r2SCAN gives Nb3VO10 [P1, triclinic] an enthalpy of mixing ΔH_mix from the Cc end members V2O5 and Nb2O5 of -15.41 meV atom⁻¹.

LDA gives NbV3O10 [P1, triclinic] (remark: doubtful: it includes the strain energy of another functional's geometry) an enthalpy of mixing ΔH_mix from the Cc end members V2O5 and Nb2O5 of 18.58 meV atom⁻¹.